Simulation summary

Formula & Symmetry & System & Functional & Remark & Isotropic ⁷⁵As hyperfine coupling a [MHz] & Axial ⁷⁵As hyperfine coupling b (A∥ = a + 2b) [MHz] \\
\hline
zinc-blende GaAs & - & complex formed by an As antisite on the Ga site and a Ga antisite on the As site, charge -1, spin 1/2, about C3v symmetry, nucleus: As with 1 Ga at 2.49 Å and 3 As at 2.52 to 2.53 Å, part of the defect, 2.52 Å from the atom with the most spin & DD-PBE0 on HSE06 geometries & this charge is never the stable one; the isotropic part lacks core polarization & 1793 & 42.3 \\
tetragonal GeO$_2$ & - & complex formed by As at the Ge position and the O vacancy, charge 0, spin 1/2, about Cs symmetry, nucleus: As with 5 O at 1.90 to 2.00 Å, part of the defect, 2.79 Å from the atom with the most spin & DD-PBE0 on HSE06 geometries & this charge is never the stable one; the isotropic part lacks core polarization & 2268 & -9.27 \\
diamond cubic Si & Fd-3m & As on Si's site next to S on Si's site, charge 0, spin 1/2, about Cs symmetry, nucleus: As with 3 Si at 2.37 Å, part of the defect, 4.01 Å from the atom with the most spin & r2SCAN on HSE06 geometries & the cell is far too small for this state; rough, as it's sensitive to the k-mesh; the isotropic part lacks core polarization; in a test radical the isotropic part was over 25% off the all-electron value & 114 & 0.83 \\
α-quartz SiO$_2$ & P3$_2$21, trigonal & complex formed by As at the Si position and Sn at the Si position, charge 0, spin 1/2, about C1 symmetry, nucleus: As with 4 O at 1.74 to 1.83 Å, part of the defect and with the most spin & HSE06 hybrid DFT & this charge is never the stable one; the isotropic part lacks core polarization; in a test radical the isotropic part was over 25% off the all-electron value & 4159 & 98.9 \\